Simulation summary

Cs2TlAs [Amm2, #38] was studied in MACE-MPA-0 (machine-learned potential), where its lowest optical phonon at the zone centre (negative if imaginary) equals 35.91 cm⁻¹. Within SevenNet-l3i5 (machine-learned potential), La2Au6Al [P-3m1, #164] is found to have a lowest optical phonon at the zone centre (negative if imaginary) of 44.05 cm⁻¹. Within PET-OMat-S (machine-learned potential), YNbSi [P4/nmm, #129] is found to have a lowest optical phonon at the zone centre (negative if imaginary) of 122.5 cm⁻¹. TiNbNi [Ima2, #46] was studied in GGA-PBEsol, where its lowest optical phonon at the zone centre (negative if imaginary) equals 136.5 cm⁻¹. Within MACE-MPA-0 (machine-learned potential), ZrCoNiSn [F-43m, #216] is found to have a lowest optical phonon at the zone centre (negative if imaginary) of 86.62 cm⁻¹. Within GGA-PBEsol, Rh3Ni7 [C2/m] is found to have a lowest optical phonon at the zone centre (negative if imaginary) of 106.8 cm⁻¹. Within GGA-PBEsol, YPt2In [P21/m] is found to have a lowest optical phonon at the zone centre (negative if imaginary) of 54.43 cm⁻¹. TiNb3CN3 [R3m, #160] was studied in PET-MAD-S 1.6 (machine-learned potential), where its lowest optical phonon at the zone centre (negative if imaginary) equals 107.0 cm⁻¹. Within PET-OMAD-S (machine-learned potential), InAlBi2 [I-42d] is found to have a lowest optical phonon at the zone centre (negative if imaginary) of 29.11 cm⁻¹. Within GGA-PBEsol, LaSbP2 [Cm] is found to have a lowest optical phonon at the zone centre (negative if imaginary) of 16.83 cm⁻¹. Ti6WIr5 [Cmmm, #65] was studied in PET-OMat-S (machine-learned potential), where its lowest optical phonon at the zone centre (negative if imaginary) equals 83.39 cm⁻¹. Within MEAM (force field), Fe3Co2Ni [P4mm, #99] is found to have a lowest optical phonon at the zone centre (negative if imaginary) of 85.53 cm⁻¹. Within GGA-PBEsol, Ba2Pd6SiAs [R-3m, #166] is found to have a lowest optical phonon at the zone centre (negative if imaginary) of 47.22 cm⁻¹. Within PET-OMAD-S (machine-learned potential), LaAu2AgAl2 [P-3m1] is found to have a lowest optical phonon at the zone centre (negative if imaginary) of 63.85 cm⁻¹. Within GGA-PBEsol, La3Rh2NiSn3 [P-62m, #189] is found to have a lowest optical phonon at the zone centre (negative if imaginary) of 84.42 cm⁻¹. La6PtSe5 [C2/m, #12] was studied in PET-OMat-S (machine-learned potential), where its lowest optical phonon at the zone centre (negative if imaginary) equals 69.25 cm⁻¹. Within GGA-PBEsol, Ag3PTe4 [Pmn2_1, #31] is found to have a lowest optical phonon at the zone centre (negative if imaginary) of 20.14 cm⁻¹. Ti4FeZn [P4/mmm, #123] was studied in MACE-MPA-0 (machine-learned potential), where its lowest optical phonon at the zone centre (negative if imaginary) equals 115.4 cm⁻¹. Within rVV10, Zr2TaSe6 [C2/m] is found to have a lowest optical phonon at the zone centre (negative if imaginary) of 53.75 cm⁻¹. Li2Ba2ThS5 [C2/m, #12] was studied in SevenNet-l3i5 (machine-learned potential), where its lowest optical phonon at the zone centre (negative if imaginary) equals 40.48 cm⁻¹. CaCoF4 [I4_1/a, #88] was studied in GGA-PBEsol, where its lowest optical phonon at the zone centre (negative if imaginary) equals 59.86 cm⁻¹. Mg2In7 [P-31m, #162] was studied in GGA-PBEsol, where its lowest optical phonon at the zone centre (negative if imaginary) equals 33.33 cm⁻¹. Sc5Co2 [C2/c, #15] was studied in PET-OMat-S (machine-learned potential), where its lowest optical phonon at the zone centre (negative if imaginary) equals 57.34 cm⁻¹. Within GGA-PBEsol, V2MoCr [P4/mmm, #123] is found to have a lowest optical phonon at the zone centre (negative if imaginary) of 160.4 cm⁻¹. Within GGA-PBEsol, AgIn2AsSe2 [I-4m2, #119] is found to have a lowest optical phonon at the zone centre (negative if imaginary) of 30.64 cm⁻¹. Ir2Co3 [I4/mmm, #139] was studied in PET-OMat-S (machine-learned potential), where its lowest optical phonon at the zone centre (negative if imaginary) equals 114.8 cm⁻¹. TiTaNbIr [F-43m, #216] was studied in SevenNet-0 (machine-learned potential), where its lowest optical phonon at the zone centre (negative if imaginary) equals 91.88 cm⁻¹. Ag2CuAl2 [Imm2] was studied in EAM (force field) (remark: doubtful: it relaxed to a cell whose proportions differ from the given one's by over 8%), where its lowest optical phonon at the zone centre (negative if imaginary) equals 75.23 cm⁻¹. Within MACE-MPA-0 (machine-learned potential), CoPtNi2Si5 [P3m1, #156] is found to have a lowest optical phonon at the zone centre (negative if imaginary) of 57.57 cm⁻¹. Sr2TeH2 [I4/mmm] was studied in PET-OMAD-S+D3(BJ) (machine-learned potential), where its lowest optical phonon at the zone centre (negative if imaginary) equals 104.3 cm⁻¹. Within PET-OMat-S (machine-learned potential), TaNiCu [P-6m2] is found to have a lowest optical phonon at the zone centre (negative if imaginary) of 89.95 cm⁻¹. Sr2YSbO6 [R-3, #148] was studied in SevenNet-l3i5+D3(BJ) (machine-learned potential), where its lowest optical phonon at the zone centre (negative if imaginary) equals 43.80 cm⁻¹.